vacant Ge site near the boundary between SiO2 and a Ge(001) substrate, site with 4 bonded Ge neighbours, 3.4 Å into Ge from interface 1 by TASK (remark: one site in one model; shallow levels aren't counted) => charge state of lowest formation energy with EF at the germanium valence band edge -1 e, stable charge state at the Ge CBM -2 e
O vacancy with 2 H atoms added near the interface between GeO2 and Ge(001), 0.4 Å into the a-GeO2 from interface 1 by HISS (remark: one site in one model; shallow levels aren't counted) => charge state of lowest formation energy with EF at the germanium valence band edge 2 e, stable charge state at the Ge CBM 0.00 e